Q: What does r2SCAN meta-GGA give for orthorhombic Sc2CoCuGa4 (space group Amm2, no. 38) (remark: metallic, and in good metals electrons carry most of the heat)?
A: The K/G is 1.72, the longitudinal elastic wave velocity (vl) is 5.57 km s⁻¹, the speed of sound (transverse waves) is 3.19 km s⁻¹, the average sound velocity is 3.55 km s⁻¹, the TD is 423 K and the minimum lattice thermal conductivity κ_min is 1.1 W/mK.

Task: estimate the r²SCAN+rVV10 result for tetragonal Sr2CaPd3Sb4 (space group P-4m2, no. 115).
Answer: K0 70 GPa

Task: estimate the r2SCAN meta-GGA result for BiCoSe2 (space group R-3m).
Answer: wavelength of the reflectance dip 580 nm and reflectivity at the dip wavelength 49 %

Task: estimate the r2SCAN meta-GGA result for tetragonal FeCo4Ga3 (space group P4/mmm, no. 123).
Answer: shear modulus 97.8 GPa, modulus of elasticity in tension 250 GPa, Poisson's ratio 0.28, theoretical density 8.93 g cm⁻³, hydrostatic bulk modulus 187 GPa and universal elastic anisotropy (AU) 0.66

Q: What does r²SCAN+rVV10 give for monoclinic CaTeO3·H2O (space group P21/c, no. 14)?
A: The oxygen 2p occupation number per atom is 5.1 and the mean energy of the filled oxygen 2p states measured from the valence band edge is -2.36 eV.

Task: estimate the r2SCAN meta-GGA result for triclinic LaPuN3 (space group P-1, no. 2).
Answer: magnetic moment per atom 0.40 μ_B/atom

Q: What does r2SCAN meta-GGA give for monoclinic K3Y2BiO6 (space group C2/m, no. 12)?
A: The mean atoms-in-molecules (AIM) basin volume for K is 18.6 Å3, the mean atoms-in-molecules (AIM) basin volume for Y is 12.8 Å3, the mean atoms-in-molecules (AIM) basin volume for Bi is 18.9 Å3 and the mean atoms-in-molecules (AIM) basin volume for O is 16.2 Å3.

Task: estimate the r2SCAN meta-GGA result for V3Rh5 (space group Amm2).
Answer: elastic stiffness C44 111 GPa, elastic stiffness C55 87.0 GPa and elastic stiffness C66 104 GPa